DFT results

compound; system; method; remark; tail tilt ⟨θ⟩ from the surface normal [degrees]
clean cobalt (0001) surface; ordered monolayer of the carboxylic acid C8H8O2 (R-COOH → RCOO* + ½ H2, R = benzyl), 4.76 molecules per nm², 2 per cell; rev-vdW-DF2; "this kind of calculation missed its lab check; such tilts were far too large"; 40